{"formula": "AlEt3 adsorbed on hydroxylated bixbyite Y2O3(111), with 3.1 bridging OH per nm²", "case": "molecularly adsorbed at 0.52 per nm²", "xc": "HSE06-D3//r²SCAN+rVV10", "remark": "not checked against measurements; counts from the monomer, though the vapour can be largely dimers", "adsorption energy, negative when adsorption is favourable [eV]": -3.12}
{"formula": "silicon (Si)", "case": "substitutional tungsten, charge -1, spin 1/2, about D2d symmetry, nucleus: Si with 4 Si at 2.35 to 2.36 Å, 3.88 Å from the atom with the most spin, mean of 8 alike", "xc": "DD-PBE0 on HSE06 geometries", "spin density integrated over the atom's Voronoi cell [electrons]": 0.005}